Q: What does rev-vdW-DF2 give for SiH₄/Si-terminated Mo₃Si(110) with an I precoverage of 5.9 nm⁻² (1.35 nm² cell) (remark: a rough estimate, and no saddle)?
A: The barrier to passage of the molecule through the surface layer, measured from the gas phase is 1.03 eV.

Q: What does r2SCAN+rVV10 give for one Ne atom in Al₂SiO₅ in the amorphous state (at one cell's bottleneck, in a ring of 4 Al, 2 Si and 6 O atoms, centred 1.86 Å from the nearest atom of the undisturbed glass, closest contact Ne to O 2.25 Å, at the transition state) (remark: a learned potential made the glass)?
A: The ω_harm of the guest (highest mode, fixed host) is 400 cm^-1 and the ω_harm of the guest (2nd highest mode, fixed host) is 220 cm^-1.

Q: What does a mean-field microkinetic model on RPBE//rev-vdW-DF2 (worse than guessing on published processes) give for thermal ALD of RuAl on Al-terminated RuAl(100) from Ru(acac)2(CO)2, then Al(CH3CH(CH2)CH3)3 (doses: 10 Pa for 2 s then 100 Pa for 10 s, with 5 s purges, acac: acetylacetonate) (remark: this model missed its lab check; the precursor already loosens a ligand as it lands; the model has no sink for the precursor's carbon, so any that stays limits growth; no growth of RuAl, with solid Al2O3 favoured; that may be false, as this functional puts deposition too far uphill)?
A: The net GPC (Al, 200 °C) is 0.00 atoms/nm² and the net GPC (Ru, 200 °C) is 0.00 atoms/nm².

Q: What does r2SCAN+rVV10 give for HBr on fluorinated α-Al₂O₃(0001) (5.1 terminal and 5.1 bridging F per nm²) (coverage 0.73 per nm², intact) (remark: not checked against measurements)?
A: The E_ads (negative for stable adsorption) is -0.40 eV.

Q: What does r2SCAN+rVV10 give for a freestanding rutile-type TiO₂ (P42/mnm) nanosheet with (110) faces and a thickness of 6 cation layers (2×1 cell, bare, doped with 2 La for Ti and 1 O vacancy per 38 Å² cell, dopants in the second cation layer) (remark: this method missed its lab check)?
A: The dopant segregation energy (mid-film reference, negative when segregation is favored) is -0.159 eV per La.

Q: What does rev-vdW-DF2 give for P(CH₃)₃ adsorbate on Al/Cu-terminated η2-CuAl(001) slab (axes b < c < a)?
A: The d_min(P–Al), adsorbate P to surface Al is 2.44 Å and the C–P bond length in the adsorbate is 1.83 Å.

Task: estimate the hybrid DFT (HSE06) result for an Ag atom occupying a Ti lattice site in antiferrodistortive strontium titanate (net spin 1 μB at charge 0 and 2 μB at charge -1) (remark: one charge is never the lowest (negative U); depends on the cell's size; may include a distortion of the host itself).
Answer: acceptor ionization energy (0/-) 0.93 eV and E_c − ε(0/-) 2.43 eV

Task: estimate the result of a mean-field microkinetic model on RPBE//rev-vdW-DF2 (worse than guessing on published processes) for the thermal ALD cycle TiF₄ → purge → Si₂Cl₆ → purge → H₂ → purge for Ti₅Si₃ on the Si/Ti-terminated (0001) surface of Ti₅Si₃ (doses: 10 Pa for 2 s then 100 Pa for 10 s then 100 Pa for 10 s, with 5 s purges) (remark: this model missed its lab check; some by-products' volatility is assumed; etching; that may be false, as this functional puts deposition too far uphill).
Answer: net GPC (Si, 400 °C) -1.2 atoms/nm² and net GPC (Ti, 400 °C) -2.0 atoms/nm²

Task: estimate the r2SCAN-D4//ωB97X-D3(BJ) result for the gas-phase oxidative addition CuCp + H2O → CuHCp(OH) (remark: the same calculation in ωB97M-V missed its lab check on activation energies).
Answer: ΔH‡(298 K) relative to separated reactants on the singlet surface 6.2 kJ/mol

Q: What does r2SCAN+rVV10 give for the reaction N-H* + Ti(OMe)4 → N-Ti(OMe)3* + MeOH (first ligand exchange) on β-Si3N4(0001) with 6.0 NH2 and 6.0 NH per nm² (1.50 nm² cell)?
A: The energy of the slab's highest occupied state with respect to vacuum after reaction and desorption of any gaseous byproduct is -4.30 eV, the E_LUMO of the reacted slab vs. vacuum (any gas-phase product removed) is -1.68 eV and the outward dipole of the supercell after the reaction and removal of any gaseous by-product, minus that of the pre-reaction surface is -0.04 e Å.

Task: estimate the optB88-vdW//rev-vdW-DF2 result for the MoSi₂(101̄1) surface reaction MoBr₃* → MoBr₂* + Br* (hexagonal crystal structure, Si-terminated slab) (remark: this method puts whole depositions too far uphill; the surface itself rearranges).
Answer: energy of reaction with all species adsorbed separately -0.42 eV

Task: estimate the HSE06 on r2SCAN geometries result for an O atom (bonded to 2 Ga and 2 Zn at 1.86 to 2.17 Å) in Ga-Zn-O in the amorphous phase (Ga:Zn at. ratio 1:2) (defect-free, quenched sample 3) (remark: such values missed their lab check; a learned potential made the glass).
Answer: C_Q(¹⁷O) -3.12 MHz

Q: What does LAK on r2SCAN geometries give for an O atom (bonded to 2 In and 1 Ga; 3.89 Å from the defect) at an O vacancy (charge +2; the missing O was bonded to 1 In and 2 Ga; nearest metals Ga at 1.9 Å, Ga at 2.1 Å, In at 2.4 Å, In at 3.4 Å and In at 3.6 Å) in In-Ga-O in the amorphous phase (In:Ga at. ratio 1:1) (remark: such values missed their lab check; a learned potential made the glass; the sign means little, as η is near 1)?
A: The C_Q(¹⁷O) is -4.25 MHz.

Q: What does r2SCAN+rVV10//rev-vdW-DF2 give for the reaction HfH(cyclo[CCHCHCHCH])Cp(NH)* → HfH(cyclo[CCHCHCHCH])(Cp)* + NH* on Hf/N-terminated HfN(100) (remark: the same calculation in rev-vdW-DF2 missed its lab check)?
A: The activation energy (E_a) relative to the adsorbed reactant state is 1.66 eV.

Task: estimate the PBEsol ΔSCF on r2SCAN+rVV10 geometries result for a Hf atom (bonded to 4 Cl, and to O and N of the surface) of intact adsorbed HfCl4 on aminated monoclinic HfO2(001), with 3.8 bridging NH2 and 3.8 bridging OH per nm² (coverage 0.95 per nm²) (remark: its lab check passed, but had no case like this; the surface is metastable, as it has a lower form; its calibration, in a metal, may not carry over; less sure for a transition metal in a compound).
Answer: BE(Hf 4f7/2) relative to E_vac of the surface prior to adsorption (single-line experimental calibration) 21.17 eV

Task: estimate the result of a mean-field microkinetic model on optB88-vdW//rev-vdW-DF2 (worse than guessing on published processes) for thermal ALD of Ni2Al3 on Al-terminated Ni2Al3(10-11) from Ni(acac)2, then Al(N(CH3)2)3, then H2 (doses: 10 Pa for 2 s then 100 Pa for 10 s then 100 Pa for 10 s, with 5 s purges, acac: acetylacetonate) (remark: this model missed its lab check; the precursor already loosens a ligand as it lands; the model has no sink for the precursor's carbon, so any that stays limits growth; saturation is unsure, as dense layers rebuild the surface; no growth of Ni2Al3, with solid Al2O3 favoured; that may be false, as this functional puts deposition too far uphill).
Answer: net GPC (Al, 100 °C) 0.00 atoms/nm² and net GPC (Ni, 100 °C) 0.00 atoms/nm²

Q: What does binary-encounter-Bethe (BEB) theory on Hartree-Fock orbitals with an ωB97M-V threshold give for gaseous AsFCl (name: chlorofluoroarsenic) (remark: this method missed its lab check)?
A: The maximum total electron-impact ionization cross section is 7.23 Å².

Task: estimate the PBEsol on r2SCAN geometries result for Ga migration by the vacancy mechanism in TaN in P-62m (on Ta's site, paired with a vacancy of Ta) (remark: not checked against measurements; activation energies built on it missed their lab check).
Answer: migration barrier within the (001) plane 4.37 eV, upper bound on the migration barrier for three-dimensional diffusion 5.18 eV and highest saddle-point energy for solute jumps, relative to the most stable solute–vacancy pair 3.99 eV

Q: What does DFT (r2SCAN) give for near-interface O_N in the SiO₂/Si₃N₄ system (0.5 Å into the amorphous Si3N4 from interface 2, at a site bonded to 3 Si, Fermi level at the VBM of amorphous Si3N4, against O2 molecules and N2 molecules) (remark: one site in one model; not checked against measurements)?
A: The defect formation energy in charge state +1 is -3.20 eV, the defect formation energy in charge state 0 is -1.68 eV and the defect formation energy in charge state -1 is 0.43 eV.

Task: estimate the ωB97M-V with measured sublimation enthalpies and rev-vdW-DF2's formation energy of the solid result for the reaction Sc(Me-amd)3(g) + 3 SiH2I2(g) → ScSi(s) + 2 SiHI3(g) + 4 C2H2(g) + 4 HCN(g) + 19/2 H2(g) + N2(g) (Me-amd: N,N'-dimethylacetamidinate) (remark: this method missed its lab check).
Answer: Δ_rH(298 K) 17.74 eV

Q: What does HISS + transition-state theory with a kT/h prefactor give for an O vacancy near the o-Hf₀.₅Zr₀.₅O₂(100)/a-SiO₂ interface (0.3 Å into the orthorhombic Hf0.5Zr0.5O2 from interface 2, total charge 0, reaction: the O vacancy + H2 → 2 H on its cations) (remark: one path at one site in one model; an end point may not be fully relaxed; not checked against measurements)?
A: The lg(k_f/s⁻¹), ZPE-corrected, at 125 °C is 1.3, the lg(k_f/s⁻¹), ZPE-corrected, at 400 °C is 6.3, the log10 of the ZPE-corrected reverse rate constant in s⁻¹ at 125 °C is -6.9 and the log10 of the ZPE-corrected reverse rate constant in s⁻¹ at 400 °C is 1.4.

Q: What does hybrid DFT (HSE06) give for a •As≡Ga3 dangling bond with an added F, near the interface of HfO₂ on GaAs(110) (1.1 Å into the GaAs from interface 2, the lower (110) face of GaAs against HfO2) (remark: one site in one model; the site was built around H, so may be tight; a lower structure may be missing; the passivant also bonds to other atoms; a nearby site is lower; a lower state of another sort isn't counted; not checked against measurements)?
A: The E_b(F) at constant q = 0 (vs. free F atom, E_b > 0 means bound) is 3.02 eV.

Task: estimate the r2SCAN+rVV10 result for the reaction O-H* + WF6 → O-WF5* + HF (first ligand exchange) on α-quartz SiO2(0001) with 9.7 geminal silanols per nm² (1.44 nm² cell) (remark: this method missed its lab check on barriers; a lower path may exist).
Answer: activation energy E_a measured from the adsorbed state 0.78 eV, barrier height measured from the separated reactants 0.44 eV, reverse barrier from an intermediate 0.34 eV and overall barrier for reaction and desorption, taken as the largest uphill energy difference from any earlier to any later state 0.78 eV

Q: What does RPBE//rev-vdW-DF2 give for TaI₅ on N(CH₃)₂-covered, Si-terminated TaSi₂(101̄2) (N(CH₃)₂ coverage 3.9 nm⁻²) (1.53 nm² cell) (remark: the same calculation in rev-vdW-DF2 missed its lab check on clean surfaces; an adsorbed state may be short-lived; it may split as it lands)?
A: The adsorption energy (negative values indicate binding) is 0.06 eV.

Q: What does rev-vdW-DF2 give for the reaction AlClF* → AlF* + Cl* on Al-terminated NiAl(100) (remark: this method missed its lab check)?
A: The activation energy (E_a) relative to the adsorbed reactant state is 0.23 eV.

Q: What does r2SCAN+rVV10 give for wurtzite ZnO with Cd on 8.33% of the cation sites ((0001) film at -1% biaxial strain, one quasi-random Zn44Cd4O48 cell)?
A: The Zn effective coordination number is 4.0, the average bond length of Zn is 1.963 Å, the Cd effective coordination number is 4.0, the average bond length of Cd is 2.159 Å, the O effective coordination number is 3.9 and the average bond length of O is 1.972 Å.

Task: estimate the r2SCAN + transition-state theory result for interstitial H in amorphous In-W-O with an In/W atomic ratio of 5/1 (165-atom sample no. 5) (remark: a learned potential made the glass; the activation energy is too high, to judge by measurements on In-Ga-Zn oxides).
Answer: diffusion activation energy of the defect (charge state +1, 100–400 °C) 0.99 eV and log10 of the frequency factor D_0 for diffusion in cm²/s, charge +1, 100–400 °C -2.1

Q: What does LAK with a full core hole on r2SCAN geometries give for an O atom (neighbours Ga at 1.83 Å (which has 4 O), Ga at 1.85 Å (4 O), In at 2.19 Å (6 O)) in amorphous mixed oxide of indium, gallium and zinc in the atomic proportions 2:3:1 (defect-free, quenched sample 1, 1 eV broadening, energy scale calibrated to ZnO's measured peak) (remark: not checked against measurements; a learned potential made the glass)?
A: The oxygen K-shell absorption cross-section σ at the spectrum's only peak is 1.17 Mb.

Q: What does HSE06 on r2SCAN+rVV10 geometries give for S-substituted polar orthorhombic Hf₀.₅Zr₀.₅O₂ (Pca2_1) with S on 6.25% of the anion sites (stress-free, one quasi-random Hf16Zr16O60S4 cell, lowest unconstrained path found for polarization reversal in 32 formula units)?
A: The calculated energy gap (at the transition state) is 3.84 eV.

Q: What does DFT (r2SCAN) give for TiO2 in P42/mnm (rutile-type structure, in tension along [001], other stresses relaxed) (remark: past the first instability in r2SCAN)?
A: The effective elastic modulus of the slowest sound wave at tensile strain ε = 1% is 48.1 GPa, the effective elastic modulus of the slowest sound wave at tensile strain ε = 2.5% is 51.1 GPa, the effective elastic modulus of the slowest sound wave at tensile strain ε = 5% is 53.9 GPa, the effective elastic modulus of the slowest sound wave at tensile strain ε = 10% is 55.6 GPa, the effective elastic modulus of the slowest sound wave at tensile strain ε = 17.5% is 43.5 GPa and the effective elastic modulus of the slowest sound wave at tensile strain ε = 27.5% is -23.8 GPa.

Task: estimate the r2SCAN+rVV10 result for the band of the antisymmetric Mo-O stretch of O bonded to Mo and Si (mixed with the Si-O stretch of O bonded to Mo and Si; one mode per cell) at the reacting site after the step O-H* + O-MoO2Cl* → (O)2MoO2* + HCl (earlier: MoO2Cl2 binds at O-H and loses Cl as HCl) on fully passivated Si(100)-2×1 with one OH on each dimer atom along one side of the row and one H on each along the other (1.2 nm² cell) (remark: the product may have lower forms).
Answer: ν̃_harm 627 cm^-1 and harmonic wavenumber with deuterium substituted for hydrogen 627 cm^-1

Task: estimate the DD-RSH-CAM result for a Te atom occupying a S lattice site in ordered GeSe₀.₇₅S₀.₂₅ in P1̄ (an ordered alloy).
Answer: shortest Te–Ge separation, defect charge 0 2.72 Å and displacement of Te from the lattice site in charge state 0 0.17 Å